According to PBEsol on HSE06 geometries, the Li_Ga–F_O center in beta-gallium oxide (C2/m) (charge 0, spin 1/2, on the Ga site with 4 O at a mean 1.84 Å and the O site with 3 Ga at a mean 1.91 Å, about C1 symmetry, nucleus: Ga with 6 O at 1.92 to 2.08 Å, 2.02 Å from the atom with the most spin) has a ⁶⁹Ga quadrupolar coupling constant C_Q of -7.41 MHz and a site spin magnetisation (Voronoi-cell integration) of -0.005 electrons. According to r2SCAN on HSE06 geometries, the Fᵢ–Cd_Ga center in GaN (gallium nitride) (charge -1, spin 1/2, about C1 symmetry, nucleus: Ga with 4 N at 1.94 to 1.96 Å, 1.96 Å from the atom with the most spin) has a ⁶⁹Ga quadrupolar coupling constant C_Q of 15.7 MHz and a site spin magnetisation (Voronoi-cell integration) of -0.007 electrons.